DFT results

MgZnO2 (space group Cm) | PBE+D3(BJ) | electron band mass 0.27 m_0
FePdAs2Se2 (space group P2_1), 7.5 GPa | PBEsol | electron band mass 1.03 m_0
Ag2MgGeS4 (space group Ama2) | PBEsol | electron band mass 0.16 m_0
InAlSb2 (space group P3m1), [11-20] axis strained uniaxially by +2% | LDA | electron band mass 0.09 m_0
tetragonal WO3 (space group P4/ncc), [110] axis strained by +3%, remaining dimensions unchanged | PBEsol (remark: doubtful) | electron band mass 0.24 m_0 [observed: unstrained WO3 (P21/c): electron mass = 0.9 m_e (298 K, approximate value)]
Y2O3 (space group P21/m), +1.5% biaxial strain in the (010) plane | GLLB-SC | electron band mass 0.97 m_0
MgZnHfSe4 (space group C2/m) | PBE (remark: doubtful) | electron band mass 0.43 m_0
K4SnS4 (space group P-43m) | PBE | electron band mass 0.42 m_0
Pb6SSe3Te2 (space group Pm), [001] axis strained uniaxially by +1.5% | PBEsol (remark: doubtful: the gap is so narrow that the bands may be inverted) | electron band mass 0.12 m_0
TaNbO5 (space group Pmc2_1) | r2SCAN | electron band mass 0.81 m_0
ZrTi3O8 (space group Cm), 20 GPa | GFN1-xTB (tight binding) (remark: doubtful) | electron band mass 1.72 m_0
SnSiGeO6 (space group P1), under biaxial strain of -1.5% in the (001) plane | r2SCAN | electron band mass 0.47 m_0
In8GeSiO16 (space group P-1), 4 GPa | TPSS | electron band mass 0.21 m_0
GeSi2N4 (space group Pm), -3% uniaxial strain along [100] | GFN1-xTB (tight binding) | electron band mass 0.88 m_0
B2PN (space group P-4m2) | r2SCAN | electron band mass 0.30 m_0
Ga5InN6 (space group P3m1), -0.5% biaxial strain in the (0001) plane | r2SCAN+rVV10 | electron band mass 0.16 m_0